Simulation summary

r2SCAN+rVV10 gives Sn2GePb9 (space group P3m1) a volume of 38.2 Å³/atom.
DFT (LDA) gives As2OSeS (space group P1) (remark: doubtful: it relaxed to a cell whose proportions differ from the given one's by over 8%) a volume of 18.8 Å³/atom.
DFT (r2SCAN) gives Hf2WAl3 (space group R-3m) (under uniaxial strain of -1.5% in the [0001] direction) a volume of 17.3 Å³/atom.
DFT (r2SCAN) gives VNbWC3 (space group I4mm) a volume of 10.3 Å³/atom.
optB88-vdW gives HfSSe (space group P3m1) a volume of 23.6 Å³/atom.
DFT-PBEsol gives LiIn2SbTe2 (space group I-4m2) (under biaxial strain of -1.5% in the (110) plane) a volume of 32.6 Å³/atom.
DFT-PBEsol predicts that In3GaTeSe2S (space group Pm) (remark: doubtful: it relaxed to a cell whose proportions differ from the given one's by over 8%) has a volume of 25.4 Å³/atom.
DFT (r2SCAN) gives AcLaTl2S4 (space group P2/m) a volume of 30.4 Å³/atom.
SCAN predicts that BaAsSi (space group P-6m2) has a volume of 27.7 Å³/atom.
PET-OMAD-S (machine-learned potential) gives La2YAlO6 (space group R-3) a volume of 13.1 Å³/atom.
PET-OMAD-S (machine-learned potential) predicts that ScInS2 (space group P63/mmc) has a volume of 21.4 Å³/atom.
AM05 gives MgZn2O3 (space group I-4m2) (under 6 GPa) a volume of 11.5 Å³/atom.
GAM gives Sr4PtPd (space group P-1) a volume of 40.5 Å³/atom.
hybrid DFT (HSE06) gives Si6CSn2Ge3 (space group C2) a volume of 20.6 Å³/atom.
optB88-vdW gives RuGeSi (space group P-62m) a volume of 15.2 Å³/atom.
MACE-MPA-0 (machine-learned potential) gives Y2Sc (space group Cmcm) a volume of 29.9 Å³/atom.
DFT (r2SCAN) predicts that NaIH6 (space group R-3m) has a volume of 18.8 Å³/atom.
DFT (LDA) gives Mo2CuAl (space group P4/mmm) a volume of 13.9 Å³/atom.
r2SCAN+D3(BJ)-ATM gives Ga2SeS (space group P3m1) a volume of 23.2 Å³/atom.
PET-OMat-S (machine-learned potential) predicts that double half-Heusler Ti2Ni2InSb has a volume of 17.5 Å³/atom.
PET-OMAD-S (machine-learned potential) predicts that Sc2AsSe (space group P4/mmm) has a volume of 19.7 Å³/atom.
DFT (r2SCAN) predicts that InGa2Sb3 (space group P6_3mc) has a volume of 31.0 Å³/atom.
r2SCAN+SOC gives Hf2AlSi2 (space group Immm) (under biaxial strain of -1.6% in the (010) plane) a volume of 16.3 Å³/atom.
DFT (r2SCAN) gives CaS3 (space group P-42_1m) a volume of 20.5 Å³/atom.